amorphous Ga-Zn mixed oxide with a molar Ga-to-Zn ratio of 2:1, O atom (bonded to 2 Ga and 2 Zn; 3.80 Å from the defect) at an O vacancy (charge +2; the missing O was bonded to 2 Ga and 1 Zn; nearest metals Zn at 1.9 Å, Ga at 2.5 Å, Ga at 2.8 Å, Ga at 2.8 Å and Ga at 3.2 Å)
functional: HSE06 on r2SCAN geometries
remark: such values missed their lab check; a learned potential made the glass
¹⁷O quadrupole coupling C_Q (eQV_zz/h): 1.86 MHz